DFT results

[rev-vdW-DF2] the reaction CH3OH* → CH2OH* + H* on Mo(110) precovered with 10.7 O per nm², 1.12 nm² cell (remark: not checked against measurements; the layer rearranges into a lower form than its reference; the layer has a lower arrangement that the search missed): ΔE_rxn (species adsorbed separately) = 0.15 eV
[r2SCAN+rVV10] initially clean Pd(111) after adsorption of 30.5 F atoms per nm², 0.79 nm² slab cell (remark: a rebuilt layer, which a real surface needn't reach; from a provisional projection; its electronic state is in doubt; r2SCAN+rVV10's magnetism here may be an artefact): mean ICOHP for F-Pd pairs where the added F binds to 2 Pd = -2.38 eV, average F–Pd ICOBI of added F atoms coordinated to 2 Pd = 0.32